* amorphous SiO2 with 4.1 OH per nm², MoCl5 adsorbed on a full inhibitor layer of (tert-butyl)(dimethylamino)dimethylsilane (bound by SiMe2(tBu)(NMe2) + H* → SiC6H15* + C2H7N; 2.1 per nm²), less one molecule per cell,, 1.45 nm² cell, gas at 10 Pa: transition-state theory on rev-vdW-DF2//r²SCAN+rVV10 (remark: not checked against measurements; one patch of a glass that a learned potential made; the slab has a lower form; with estimated vibrations) log10 of the equilibrium site occupancy (fraction of sites) by the intact molecule at 400 °C, neglecting reactions -9.3